Computed values

formula, case, functional, result
antipolar Pbca phase of ZrO₂ with Pr substituted on 6.25% of the cation sites and 1.56% of the O sites vacant for charge compensation, "zero stress, one Zr₃₀Pr₂O₆₃ special quasirandom structure (SQS)", r2SCAN+rVV10, mean Bader charge of Pr 2.21 e; mean Bader charge of Zr 2.68 e; mean Bader charge of O -1.35 e
monoclinic (P21/c) Hf0.5Zr0.5O2 with Pr on 6.25% of the cation sites and compensating vacancies on 1.56% of the O sites, "stress-free, one quasi-random Hf15Zr15Pr2O63 cell", r2SCAN+rVV10, mean Bader charge of Pr 2.22 e; mean Bader charge of Hf 2.72 e; mean Bader charge of Zr 2.67 e; mean Bader charge of O -1.35 e